| Crystal | Case | Method | Remark | Result |
|---|---|---|---|---|
| amorphous SiO2 film surface with an areal OH density of 4.1/nm² | PH3 adsorbed, slab cell with a surface area of 1.45 nm² | transition-state theory on r2SCAN+rVV10 | not checked against measurements; one patch of a glass that a learned potential made; the slab has a lower form | Arrhenius activation energy for molecular desorption (250 °C) 0.36 eV; base-10 logarithm of the Arrhenius A factor for non-dissociative desorption in s⁻¹ at 250 °C 14.7; 150 °C rate constant for desorption as the intact molecule, as log10(k/s⁻¹) 10.4; 250 °C rate constant for desorption as the intact molecule, as log10(k/s⁻¹) 11.3; 350 °C rate constant for desorption as the intact molecule, as log10(k/s⁻¹) 11.8; 450 °C rate constant for desorption as the intact molecule, as log10(k/s⁻¹) 12.2 |
| amorphous Si3N4 with 4.3 F and 4.3 NH per nm² | HfCl4 adsorbed, 1.16 nm² cell | transition-state theory on r2SCAN+rVV10 | not checked against measurements; one patch of a glass that a learned potential made; the slab has a lower form | Arrhenius activation energy for molecular desorption (250 °C) 0.86 eV; base-10 logarithm of the Arrhenius A factor for non-dissociative desorption in s⁻¹ at 250 °C 16.8; 150 °C rate constant for desorption as the intact molecule, as log10(k/s⁻¹) 6.5; 250 °C rate constant for desorption as the intact molecule, as log10(k/s⁻¹) 8.5; 350 °C rate constant for desorption as the intact molecule, as log10(k/s⁻¹) 9.8; 450 °C rate constant for desorption as the intact molecule, as log10(k/s⁻¹) 10.8 |
| amorphous Al2O3 with 7.2 OH per nm² | MoCl5 adsorbed on a full inhibitor layer of methanethiol (bound by MeSH + OH* → CH3S* + H2O; 4.5 per nm²), 1.11 nm² cell | transition-state theory on optB88-vdW//r2SCAN+rVV10 | not checked against measurements; one patch of a glass that a learned potential made; the slab has a lower form; with estimated vibrations | Arrhenius activation energy for molecular desorption (400 °C) 1.54 eV; 250 °C rate constant for desorption as the intact molecule, as log10(k/s⁻¹) 4.6; 400 °C rate constant for desorption as the intact molecule, as log10(k/s⁻¹) 7.9; 550 °C rate constant for desorption as the intact molecule, as log10(k/s⁻¹) 10.0 |
| amorphous HfO2 with 6.7 OH per nm² | methoxo(methyl)bis(methylcyclopentadienyl)hafnium adsorbed on a full inhibitor layer of aniline (bound by aniline + OH* → C6H6N* + H2O; 4.2 per nm²), less one molecule per cell,, 1.19 nm² cell | transition-state theory on r2SCAN+rVV10 | not checked against measurements; one patch of a glass that a learned potential made; with estimated vibrations | Arrhenius activation energy for molecular desorption (250 °C) 0.80 eV; base-10 logarithm of the Arrhenius A factor for non-dissociative desorption in s⁻¹ at 250 °C 18.8; 150 °C rate constant for desorption as the intact molecule, as log10(k/s⁻¹) 9.2; 250 °C rate constant for desorption as the intact molecule, as log10(k/s⁻¹) 11.1; 350 °C rate constant for desorption as the intact molecule, as log10(k/s⁻¹) 12.3 |